First-principles data

Within GGA-PBEsol, a thin film exposing the (112̄0) face of ScInS₂ (with a thickness of about 7 Å, orientation given in the ordered crystal's own axes) is found to have an electron affinity χ of 4.00 eV.
Within GGA-PBEsol, the (010) surface of orthorhombic Cs₂AgVS₄ in Fddd, orthorhombic (7.0 Å slab) is found to have an electron affinity χ of 3.04 eV.
Within rVV10, a freestanding sheet of rhombohedral Bi₂S₂Se in R3̄m, rhombohedral (1L) is found to have an electron affinity χ of 5.54 eV.
Within HSE, the (100) surface of Ga4AlN3P2 in C2 (11.5 Å film) is found to have an electron affinity χ of 4.64 eV.
Within PBEsol+D3(BJ), a freestanding sheet of monoclinic Sn₂Ge₂S₃Se₅ in Pm, monoclinic (1L) (remark: doubtful) is found to have an electron affinity χ of 5.65 eV.
Within HSE, the (112̄0) surface of rhombohedral ordered Rb₀.₈K₀.₂H in R3̄m, rhombohedral (6.2 Å slab) is found to have an electron affinity χ of 0.85 eV.
Within PBEsol+D3(BJ), the (101) surface of tetragonal NaMgSb in P4/nmm, tetragonal (11.8 Å slab) is found to have an electron affinity χ of 4.08 eV.
Within GGA-PBEsol, the (010) surface of monoclinic Na₂CrF₄ in P2₁/c, monoclinic (14.0 Å slab) is found to have an electron affinity χ of 1.53 eV.
Within r²SCAN, the (110) surface of monoclinic LaCu₂F₆ in C2/m, monoclinic (7.4 Å slab) is found to have an electron affinity χ of 4.82 eV.
Within GGA-PBEsol, the (101) surface of alpha-cristobalite SiO₂ in P4₁2₁2, tetragonal (4.1 Å slab) is found to have an electron affinity χ of 2.77 eV. In experiments on SiO2 (amorphous), the electron affinity is 0.9 eV (298 K).
A freestanding sheet of monoclinic SbS₂ in C2/m, monoclinic (2-layer) was studied in r2SCAN+D3(BJ), where its electron affinity χ equals 3.51 eV.
An Y atom occupying a Sc lattice site in a sheet of ScI₃ (1 in every 8 substituted) was studied in r2SCAN+D3(BJ)-ATM, where its electron affinity χ equals 4.05 eV.
The (100) surface of tetragonal LiZnPO₄ in I4̄, tetragonal (4.7 Å slab) was studied in HSE, where its electron affinity χ equals 3.16 eV.
A freestanding sheet of monoclinic ZrSnSe₄ in P2/c, monoclinic (2-layer) was studied in HSE06+D3, where its electron affinity χ equals 5.43 eV.
Within r²SCAN, the (001) surface of orthorhombic SrMgSn in Pnma, orthorhombic (17.5 Å slab) is found to have an electron affinity χ of 2.12 eV.
Within MS1, the (112̄0) surface of trigonal NaLi₂LaP₂ in P3̄m1, trigonal (10.7 Å slab) is found to have an electron affinity χ of 2.48 eV.
The (010) surface of monoclinic CdHgZn₃Te₅ in Cm, monoclinic (8.8 Å slab) was studied in PBEsol+D3(BJ), where its electron affinity χ equals 3.77 eV.
A P atom occupying a S lattice site (site 1 of 3) in a sheet of InAlS₃ (1 in every 24 substituted) was studied in GGA-PBEsol (remark: doubtful), where its electron affinity χ equals 5.75 eV.
The (100) surface of orthorhombic Ga₃N₂P in Imm2, orthorhombic (5.1 Å slab) was studied in r2SCAN+D3(BJ), where its electron affinity χ equals 4.11 eV.
The (100) surface of La2PdO2 in I4/mmm (7.9 Å film) was studied in r²SCAN, where its electron affinity χ equals 2.29 eV.
The (100) surface of tetragonal FrLiZnPo₂ in I4̄m2, tetragonal (4.6 Å slab) was studied in r2SCAN+D3(BJ)-ATM, where its electron affinity χ equals 2.99 eV.
Within PBE0@PBE, the (112̄0) surface of trigonal ordered Ga₀.₇₅Al₀.₂₅As in P3m1, trigonal (8.0 Å slab) is found to have an electron affinity χ of 3.22 eV.
The (100) surface of Rh₂O₃(II) (7.2 Å slab) was studied in GGA-PBEsol, where its electron affinity χ equals 4.40 eV.
Within HSEsol, a Bi atom occupying a S lattice site (3-fold site) in a sheet of Sc₂S₃ (1 in every 21 substituted) (remark: doubtful) is found to have an electron affinity χ of 5.20 eV.